amorphous Ga-Zn-O with Ga:Zn = 1:2, Ga atom (neighbours O at 1.82, 1.84, 1.88 and 1.88 Å; nearest metal Ga at 2.83 Å; 4.14 Å from the defect) at an O vacancy (charge +1; the missing O was bonded to 1 Ga and 2 Zn; nearest metals Ga at 1.8 Å, Zn at 2.1 Å, Zn at 2.3 Å, Zn at 3.2 Å and Ga at 3.4 Å)
functional: LAK on r²SCAN geometries
remark: a learned potential made the glass; it may ionize in a larger cell; this form is never the stable one in HSE06
s-channel spin population in the atom's projector augmented-wave sphere: 0.005 electrons
p-orbital spin population in the atom's PAW sphere: 0.002 electrons
d contribution to the atomic spin moment inside the PAW sphere: 0.001 electrons

a-In–Ga–Zn–O with cation ratio In:Ga:Zn = 1:1:2, Zn atom (neighbours O at 1.89, 2.04 and 2.09 Å; nearest metal Zn at 2.56 Å; 2.07 Å from the defect) at an O vacancy (charge +1; the missing O was bonded to 1 In, 1 Ga and 2 Zn; nearest metals Zn at 1.8 Å, Zn at 2.1 Å, In at 2.1 Å, Ga at 2.4 Å and Zn at 3.5 Å)
functional: LAK on r²SCAN geometries
remark: a learned potential made the glass; it may ionize in a larger cell; this form is never the stable one in HSE06
s-channel spin population in the atom's projector augmented-wave sphere: 0.047 electrons
p-orbital spin population in the atom's PAW sphere: 0.052 electrons
d contribution to the atomic spin moment inside the PAW sphere: 0.010 electrons